When Cs6Ag2Ta3Te12 (space group Fddd) (no spin) is calculated with r2SCAN+rVV10, the crystallographic density Dx is 5.36 g/cm^3, the cohesion energy is 3.65 eV/atom and the density of states at the Fermi level is 0.471 per eV per atom.

When Rb3W2O8 (space group P-1) is calculated with DFT (r2SCAN), the crystallographic density Dx is 5.23 g/cm^3, the ΔE vs. competing phases is 62 meV atom⁻¹ and the cohesion energy is 5.37 eV/atom.

We ran r2SCAN+rVV10 on Ba3Pb2(BO3)3Br (space group C2221) and found that its average volume per atom is 16.6 Å³/atom.

We ran HSE06 (on a learned potential's structures, which DFT didn't relax again where its forces were small, with any size correction from that potential's own relaxations, and in HSE06's lattice) on rhombohedral CaHf(BO3)2 (space group R-3, no. 148) (ion: O, by: vacancy, directions: 1) (remark: here with no correction for the supercell's size) and found that its V_O hopping barrier E_mig for the easiest percolating pathway at the HSE06 level is 0.49 eV.

We ran DFT (r2SCAN) on ZrGe (space group Cmcm) and found that its average volume per atom is 18.8 Å³/atom.

We ran the study of doping limits (r2SCAN, against HSE06's band edges) on tetragonal ordered KTa0.5Nb0.5O3 (space group P4mm, no. 99) and found that its p-type doping limit relative to the valence band maximum is 0.95 eV and its n-type pinning energy below the CBM is -1.23 eV.

When rhombohedral Zr6Cu3P8 (space group R-3m, no. 166) is calculated with DFT (r2SCAN), the average volume per atom is 17.5 Å³/atom.

We ran DFT (r2SCAN) on the (001) surface of CaIrIn4 (space group Pmma) and found that its surface energy γ is 0.93 J/m2.

We ran hybrid DFT (HSE06) on Li2CaHf2N4 (space group R-3m) and found that its computed band gap is 2.05 eV.

When an Al-on-Sn substitution in rhombohedral MgSnN2 (space group R-3m, no. 166) is calculated with the study of a defect (r2SCAN+rVV10, against HSE06's band edges, with one trapped carrier's self-interaction removed), the ΔHf of the defect at EF = E_VBM + Eg/2 in its most favorable growth limit is 0.79 eV.

When cubic Fe3Pd (space group Pm-3n, no. 223) is calculated with DFT (r2SCAN), the ΔEf is -0.01 eV/atom.

We ran r2SCAN+rVV10 on KSc2Zr2C3F2 (space group R-3m) and found that its average volume per atom is 13.8 Å³/atom.

When tetragonal NaCaSbO4 (space group P4122, no. 91) is calculated with DFT (r2SCAN), the modulus of rigidity (G) is 44 GPa and the modulus of elasticity is 112 GPa.

When monoclinic Ca2FeGaO6 (space group P21/c, no. 14) is calculated with r2SCAN+U, the computed Eg (direct) is 0.99 eV.

When a neutral missing In atom in cubic Sc2RhIn (space group Fm-3m, no. 225) (In-rich regime) is calculated with DFT (r2SCAN), the formation enthalpy is 0.84 eV.

We ran r2SCAN+rVV10 on the (110) surface plane of tetragonal W2Fe2GaSb (space group I-42d, no. 122) (NM calculation) and found that its surface energy γ is 2.84 J/m2.

We ran DFT (r2SCAN) on rhombohedral Sc4CuAl7 (space group R-3m, no. 166) (remark: the magnetic order is undecided) and found that its maximum atomic magnetic moment μ_max is 0.15 Bohr magnetons, its magnetization is 0.05 T, its magnitude of the spin polarization at the Fermi level is 6 % and its energy change from FM to the most stable non-FM ordering is 2 meV per magnetic atom.

When the (001) surface plane of tetragonal MgAl2Te4 (space group I-42m, no. 121) is calculated with r2SCAN+rVV10, the VBM depth below vacuum is 5.12 eV.

When monoclinic KCa2W2ReO12 (space group C2/c, no. 15) is calculated with DFT (r2SCAN), the modulus of rigidity (G) is 27 GPa and the modulus of elasticity is 71 GPa.

We ran r2SCAN+rVV10 on hexagonal Y3AgSiSe7 (space group P63, no. 173) and found that its modulus of rigidity (G) is 31 GPa and its modulus of elasticity is 80 GPa.

When orthorhombic YMgScO4 (space group Pnma, no. 62) is calculated with DFT (r2SCAN), the magnetization M is 0.00 μB per atom.

We ran r2SCAN+rVV10 on an Ag interstitial defect in tetragonal Mg2SnSe4 (space group P4122, no. 91) (remark: in a cell of 28 atoms, may include the filling of a band) and found that its E_bind (single Ag interstitial) is -0.83 eV.

We ran DFT (r2SCAN) on hexagonal Ni3In2Sb (space group P-6m2, no. 187) and found that its K0 is 122 GPa.

We ran DFT (r2SCAN) on the (10-11) surface plane of hexagonal NaMgPt6Ag2B2 (space group P6/mmm, no. 191) and found that its WF is 4.53 eV.

We ran r2SCAN+rVV10 on the (100) surface plane of monoclinic TlTaF8 (space group C2/c, no. 15) (remark: from the mean of two faces 0.4 eV apart; the crystal distorts in a learned potential) and found that its ionization potential (semilocal DFT) is 10.34 eV and its semilocal EA is 7.21 eV.

When CaZnIn(OH)S3 (space group P-3m1) is calculated with HSEsol, the computed band gap is 0.10 eV.

We ran DFT (r2SCAN) on cubic Ba2TiSnO6 (space group Fm-3m, no. 225) and found that its magnetization M is 0.00 μB per atom.

We ran DFT (r2SCAN) on tetragonal Ra2Sc5In3O2 (space group I4/mmm, no. 139) and found that its modulus of rigidity (G) is 27 GPa and its modulus of elasticity is 64 GPa.

We ran hybrid DFT (HSE06) on trigonal ordered Sc0.5Al0.5N (space group P3m1, no. 156) and found that its average volume per atom is 11.2 Å³/atom.

When the (001) surface plane of orthorhombic OsIr2 (space group Cmcm, no. 63) is calculated with RPBE (remark: on the first side of (001), nearest to Ir and Os), the dissociative adsorption barrier of gas-phase N2 (RPBE) is 2.12 eV, the RPBE activation energy for N2* dissociation is 2.51 eV and the ETS for N2 dissociation in RPBE is 2.12 eV.

We ran r2SCAN+rVV10 on trigonal B2TeF6 (space group P31, no. 144) and found that its ΔE vs. competing phases is 28 meV atom⁻¹.

We ran hybrid DFT (HSE06) on monoclinic NaSiBO4 (space group Cc, no. 9) and found that its computed band gap is 7.56 eV.